DFT results

formula & symmetry & case & method & remark & result \\
\hline
Ag$_{4}$Cu$_{5}$ & Cm & $\mathrm{Pd_{Cu}}$ defect (site 2 of 5), 1 in every 20 substituted & HSE06 & - & DOS near E$_{F}$ (about ±0.4 eV) 0.242 states/eV per atom \\
Ti$_{2}$NbAl$_{9}$ & I4/mmm & $\mathrm{Sc_{Ti}}$ defect, 1 in every 8 substituted & TM & - & DOS near E$_{F}$ (about ±0.4 eV) 0.372 states/eV per atom \\
GeSi$_{8}$C & R3m & $\mathrm{Pb_{Si}}$ defect (site 1 of 8), 1 in every 32 substituted & TPSS & - & DOS near E$_{F}$ (about ±0.4 eV) 0.099 states/eV per atom \\
Sr3Pd4Sb4 & Pmmm & neutral Sr-on-Sb antisite (3-fold site), 33-atom cell & HSE12 & - & DOS near E$_{F}$ (about ±0.4 eV) 0.184 states/eV per atom \\
Ba$_{3}$Pd$_{2}$Ag$_{7}$ & R$\bar{3}$m & - & HSE12s & - & DOS near E$_{F}$ (about ±0.4 eV) 0.398 states/eV per atom \\
HfTi$_{7}$N$_{8}$ & Cmmm & neutral $\mathrm{V_{Ti}}$ defect (site 3 of 4), supercell of 32 atoms & HSE06 & - & DOS near E$_{F}$ (about ±0.4 eV) 0.277 states/eV per atom \\
NbW$_{3}$Si$_{8}$ & P4/mmm & neutral $\mathrm{V_{Si}}$ defect (site 4 of 4), supercell of 48 atoms & PBEsol & - & DOS near E$_{F}$ (about ±0.4 eV) 0.301 states/eV per atom \\
TiNb3Co7Cu & Cm & neutral Co vacancy (next to 6 Co), 36-atom cell & r2SCAN+rVV10 & doubtful: the cells may be in different spin or electronic states, so their differences needn't come from the stated change & DOS near E$_{F}$ (about ±0.4 eV) 1.095 states/eV per atom; spin polarisation in the vicinity of the Fermi level -9.19 %; total magnetic moment per cell 28.76 Bohr magnetons; highest spin moment of any atom 1.646 Bohr magnetons \\
TaW$_{3}$S$_{7}$Te & P3m1 & $\mathrm{Cl_{S}}$ defect (site 3 of 7), 1 in every 28 substituted & TASK & - & DOS near E$_{F}$ (about ±0.4 eV) 0.254 states/eV per atom \\
HfTaNb & P3m1 & - & AM05 & - & DOS near E$_{F}$ (about ±0.4 eV) 1.275 states/eV per atom \\
SrPt2As2 & P21/c & (001) surface, 13.3 Å film & r2SCAN & - & DOS near E$_{F}$ (about ±0.4 eV) 0.423 states/eV per atom \\
HfTiNi2Si2 & Amm2 & - & PBEsol & - & DOS near E$_{F}$ (about ±0.4 eV) 0.695 states/eV per atom \\